Calculated properties

According to HSE, the (10-10) surface of SrNiO3 in P63mc (4.6 Å film) has a γ_surf of 0.66 J m-2.
According to LDA, the (010) facet of Ga2Ge2O7 in P2_1/c, #14 (9.7 Å thick film) (remark: doubtful: it includes the strain energy of another functional's geometry) has a γ_surf of 1.15 J m-2.
At the PET-OMAD-S (machine-learned potential) level, the (11-20) facet of Hf4Sb2AsP in P-3m1, #164 (3.8 Å thick film) shows a γ_surf of 1.18 J m-2.
At the GGA-PBEsol level, the (11-20) facet of magnesium tin cobalt fluoride MgSnCoF6 in P312, #149 (5.3 Å thick film) shows a γ_surf of 0.37 J m-2.
At the PET-OMAD-S (machine-learned potential) level, the (010) facet of intermetallic Ti3Ru in Immm, #71 (6.7 Å thick film) shows a γ_surf of 2.11 J m-2.
According to PET-OMat-S (machine-learned potential), the (001) facet of intermetallic Nb6Mo5Pt in Immm, #71 (13.5 Å thick film) has a γ_surf of 2.74 J m-2.
According to GGA-PBEsol, the (100) facet of intermetallic BaZn2Bi2 in I4/mmm, #139 (10.0 Å thick film) has a γ_surf of 0.43 J m-2.
At the PBEsol+SOC level, the (110) facet of intermetallic FeCoAl2 in Fm-3m, #225 (4.0 Å thick film) shows a γ_surf of 2.34 J m-2.